Simulation summary

The reaction Hf(HCOO)4* → Hf vacancy + Hf(HCOO)4(g) at a top Hf atom (originally bonded to 5 F and 1 O) on amorphous HfO2 surface with an F coverage of 6.7 nm⁻² (1.19 nm² cell) was studied in rev-vdW-DF2//r2SCAN+rVV10 (remark: not checked against measurements; a state may be metastable; one patch of a glass that a learned potential made; the surface is metastable, as it has a lower form), where its energy to desorb the etch product equals 4.49 eV.
Within TASK on r2SCAN geometries, Nb-substituted SnO2 (P42/mnm, 2.08% of the Sn sublattice, dopant concentration 5.7×10²⁰ cm⁻³) (periodic array of neutral dopants, at the undoped r2SCAN lattice, no spin-orbit coupling) (remark: not checked against measurements; dopant states pin the Fermi level, so the carrier count is an estimate) is found to have a mean energy of the lowest Nb d level in the conduction band (above the valence band edge) of 3.39 eV, a bottom of the lowest Nb d level in the conduction band (above the valence band edge) of 3.37 eV, a top of the lowest Nb d level in the conduction band (above the valence band edge) of 3.39 eV, a filling of the lowest Nb d level in the conduction band of 9 % and a share on Nb of the lowest Nb d level in the conduction band of 70 %.
aqueous [TiF(H2O)5]²⁺ (octahedral, doublet) was studied in B3LYP-D4/C-PCM with no outer waters, where its O–H bond length for the most positively charged H equals 0.972 angstrom, its ZPE correction equals 326.3 kJ/mol and its CN_Ti equals 6.
an adlayer of iPr-amd on Co/Si-terminated CoSi(100) (1.56 nm² cell, iPr-amd: N,N'-diisopropylacetamidinate) was studied in RPBE//rev-vdW-DF2 (remark: not checked against measurements; a forced packing, past saturation), where its average formation energy ΔE_form per adsorbed species at 2.6 adsorbates/nm², with gaseous CH4, NH3 and H2 as references equals 10.59 eV.
the thermal Ir ALD process (precursor: (1,3-cyclohexadiene)(methylcyclopentadienyl)iridium(I), reactants: O2 then CH3OH, substrate: Ir(111)) (doses: 10 Pa for 2 s then 100 Pa for 10 s then 100 Pa for 10 s, with 5 s purges, chd: 1,3-cyclohexadiene) was studied in a mean-field microkinetic model on r2SCAN+rVV10//rev-vdW-DF2 (worse than guessing on published processes) (remark: this model missed its lab check; the model has no sink for the precursor's carbon, so any that stays limits growth; no growth of Ir, with solid C favoured; that may be false, as this functional puts deposition too far uphill; not yet steady), where its net GPC (Ir, 200 °C) equals 0.021 atoms/nm².
Al at the [001] Σ13 (320) symmetric tilt grain boundary in fcc Cu (one solute atom per 0.69 nm²) was studied in RPBE (remark: only its sign in r2SCAN was checked against measurements), where its Rice-Wang strengthening energy per solute atom (positive = strengthening, negative = embrittling), solute left at its as-cleaved site equals 0.24 eV.
Within scalar-relativistic MP2, an isolated pair of neutral I and Os atoms (lowest electronic state found, classical scattering by the repulsive part of the potential, by centre-of-mass energy) (remark: not checked against measurements) is found to have a σm at 100 eV of 5.79 Å², a σm at 300 eV of 3.82 Å², a σm at 1000 eV of 2.20 Å² and a σm at 3000 eV of 1.23 Å².
A Zn atom (bonded to 4 O; 3.56 Å from the defect) at an O vacancy holding one H (charge -1; as H on metal; the missing O was bonded to 3 In and 1 Zn; nearest metals Zn at 1.7 Å, In at 2.0 Å, In at 2.3 Å, In at 2.3 Å and Zn at 3.0 Å) in am-InGaZnO4 was studied in LAK on r2SCAN geometries (remark: such values missed their lab check; a learned potential made the glass; it may ionize in a larger cell; metals trap two of the electrons, and in HSE06 such forms are almost never as stable as charge +1), where its QCC C_Q for Zn-67 equals -13.1 MHz.
S on Ge's site next to a vacancy of Ge in diamond-cubic Ge in Fd-3m (at the measured lattice, charge -2, atom: S with 3 Ge at 2.41 to 2.42 Å, part of the defect) was studied in r2SCAN ΔSCF (remark: such values missed their lab check, which had only other elements; one k-point can split like atoms by about 0.3 eV; less sure, as charge may have moved towards the hole), where its S 2p BE shift referenced to the sulfur-on-germanium defect with charge 0 equals 0.03 eV and its final-state relaxation contribution to the S 2p BE shift (reference: S on the Ge sublattice at charge 0) equals 0.06 eV.
Within ωB97M-V//ωB97X-D3(BJ), gaseous InCl2(SMe) (name: dichloro(methanethiolato)indium) (remark: not checked against measurements) is found to have a vertical IP of 9.68 eV, an adiabatic IP of 9.19 eV, a vertical electron affinity (VEA) of 0.61 eV, an adiabatic electron affinity of 1.98 eV and a vertical detachment energy of the anion of 3.16 eV.
Within r2SCAN+rVV10, isolated Y atom on a suspended pristine 1H-MoTe2 monolayer (where it lands, in a periodic sheet of 63 atoms) is found to have a HOMO energy referenced to vacuum at the atom-bearing face of -3.78 eV and a LUMO energy referenced to vacuum at the atom-bearing face of -3.55 eV.
Within LDA, wurtzite-structure AlN containing 8.33 at.% gallium and 8.33 at.% gadolinium relative to total cations (stress-free, one quasi-random Al40Ga4Gd4N48 cell) is found to have a longitudinal bulk acoustic wave velocity along the c axis, open circuit of 9.15 km/s.